## CrNbNi₁₄ in P4/mmm, Ag on the Ni site (site 1 of 5), sublattice concentration 1/28
DFT-r2SCAN results
electronic density of states near the Fermi level (within about 0.4 eV): 1.032 states/eV per atom
spin polarization near E_F: -37.42 %
total magnetization of the cell: 13.76 μB
maximum site-projected spin moment: 2.349 μB